Compound, Symmetry, System, Method, Remark, Result
T2-MgAl2C2, P-3m1, aluminum self-interstitial (Al_i), HSE, further charges may be stable, triple donor level (+3/+2) above E_v 1.32 eV; triple donor level (+3/+2) below E_c 1.17 eV; double donor level (+2/+1) above E_v 1.84 eV; double donor level (+2/+1) below E_c 0.65 eV; donor level (+1/0) above E_v 2.48 eV; donor level (+1/0) below E_c 0.01 eV
Ca4LaO(BO3)3, Cm, hydrogen interstitial defect (H_i), HSE, -, transition level (+1/-1) above E_v 3.60 eV; transition level (+1/-1) below E_c 2.46 eV
K2LiAlP2, Ibam, magnesium replacing lithium (Mg_Li), r2SCAN with HSE06 band edges, further charges may be stable, donor level (+1/0) above E_v 2.56 eV; donor level (+1/0) below E_c 0.08 eV
LaBi3Te6, P21/m, "fluorine replacing tellurium (F_Te), site 2e at 0.97 0.25 0.11", HSE, -, transition level (+1/-1) above E_v 0.90 eV; transition level (+1/-1) below E_c 0.23 eV
antifluorite Na2S, Fm-3m, Cl on S's site, HSE, -, donor level (+1/0) above E_v 3.42 eV; donor level (+1/0) below E_c 0.11 eV
P2S7, P21/c, "Br on S's site, site 4e at 0.45 0.1 0.62", HSE, -, donor level (+1/0) above E_v 1.71 eV; donor level (+1/0) below E_c 1.25 eV; acceptor level (0/-1) above E_v 1.83 eV; acceptor level (0/-1) below E_c 1.13 eV
La4SiO8, Pnma, lanthanum self-interstitial (La_i), r2SCAN with HSE06 band edges, further charges may be stable, transition level (+4/+3) above E_v 0.28 eV; transition level (+4/+3) below E_c 5.42 eV; triple donor level (+3/+2) above E_v 3.91 eV; triple donor level (+3/+2) below E_c 1.79 eV
scheelite-type HfGeO4, -, terbium replacing hafnium (Tb_Hf), HSE, 4f levels left out, transition level (+1/-1) above E_v 0.76 eV; transition level (+1/-1) below E_c 5.48 eV